DFT results

crystal	symmetry	functional	cell volume per atom [Å^3/atom]
tetragonal Ba₆SiGeO₁₀	I-42m, no. 121	r²SCAN	17.0
rhombohedral Zr₂MnCoSe₂	R3m, no. 160	PBE	16.8